DFT (PBE) predicts that NaLi3Sb2Nb2O12 in R3 (remark: doubtful: the cell and its end members may not have kept one structure) has a ΔH_mix relative to Li2SbNbO6 (R3) and Na2SbNbO6 (R3) of 17.52 meV atom⁻¹.